Simulation summary

| compound | symmetry | case | functional | calculated direct band gap [eV] |
|---|---|---|---|---|
| LiNaRbP | R3m | in the unit cell of RbNaLiAs | HSE12s | 0.642 |